compound; space group; case; functional; result
CsLiO4Y2; R3m, #160; -; r²SCAN; "ρ_calc 5.00 g cm⁻³; ΔE vs. competing phases 52 meV atom⁻¹; cohesive energy of the solid 5.71 eV per atom"
NaAlTi2GeO8; Cm; -; r²SCAN; "ρ_calc 4.08 g cm⁻³; ΔE vs. competing phases 31 meV atom⁻¹; cohesive energy of the solid 5.94 eV per atom"
Br3CdPb; R-3, #148; -; r2SCAN+rVV10; "ρ_calc 5.69 g cm⁻³; ΔE vs. competing phases 143 meV atom⁻¹; cohesive energy of the solid 2.56 eV per atom"
NaBH3; R-3m; -; r²SCAN; "ρ_calc 1.30 g cm⁻³; ΔE vs. competing phases 11 meV atom⁻¹; cohesive energy of the solid 3.21 eV per atom"
CsF2Tl; P2_1/c, #14; -; r2SCAN+rVV10; "ρ_calc 6.53 g cm⁻³; ΔE vs. competing phases 36 meV atom⁻¹; cohesive energy of the solid 3.60 eV per atom"
As2Cs3Lu; Immm, #71; -; r2SCAN+rVV10; "ρ_calc 4.03 g cm⁻³; ΔE vs. competing phases 300 meV atom⁻¹; cohesive energy of the solid 2.75 eV per atom"
Al4TbTh; P6/mmm, #191; -; r²SCAN; "ρ_calc 6.34 g cm⁻³; electronic DOS g(E_F) 0.309 per eV per atom"
NbPtAu; P4/nmm; -; r²SCAN; "ρ_calc 16.11 g cm⁻³; ΔE vs. competing phases 53 meV atom⁻¹; cohesive energy of the solid 5.60 eV per atom; electronic DOS g(E_F) 0.58 per eV per atom"
MoPt2-type Pt2V; -; -; PBE; "ρ_calc 16.60 g cm⁻³; ΔE vs. competing phases -59 meV atom⁻¹; cohesive energy of the solid 6.04 eV per atom; electronic DOS g(E_F) 0.72 per eV per atom"
AsMgNa; P4/nmm, #129; -; r2SCAN+rVV10; "ρ_calc 2.99 g cm⁻³; ΔE vs. competing phases -96 meV atom⁻¹; cohesive energy of the solid 2.79 eV per atom"
Ga4HNb4Pt4; Cmm2, #35; no spin; r²SCAN; "ρ_calc 10.72 g cm⁻³; cohesive energy of the solid 5.34 eV per atom; electronic DOS g(E_F) 0.45 per eV per atom"
In3Rh2Ti3; P-62m, #189; -; r2SCAN+rVV10; "ρ_calc 8.28 g cm⁻³; ΔE vs. competing phases -21 meV atom⁻¹; cohesive energy of the solid 4.85 eV per atom; electronic DOS g(E_F) 0.40 per eV per atom"
Ag2BrCl; R-3m, #166; -; r2SCAN+rVV10; "ρ_calc 6.20 g cm⁻³; ΔE vs. competing phases 3 meV atom⁻¹; cohesive energy of the solid 2.83 eV per atom"
AlCaHSi; P3m1, #156; -; r²SCAN; "ρ_calc 2.29 g cm⁻³; ΔE vs. competing phases 5 meV atom⁻¹; cohesive energy of the solid 3.64 eV per atom"
MgRh6Ge4; P-6m2; -; r²SCAN; "ρ_calc 9.35 g cm⁻³; ΔE vs. competing phases 2 meV atom⁻¹; cohesive energy of the solid 5.10 eV per atom; electronic DOS g(E_F) 0.38 per eV per atom"
Cl4InTl3; Im-3m, #229; -; r2SCAN+rVV10; "ρ_calc 6.64 g cm⁻³; ΔE vs. competing phases 25 meV atom⁻¹; cohesive energy of the solid 3.02 eV per atom"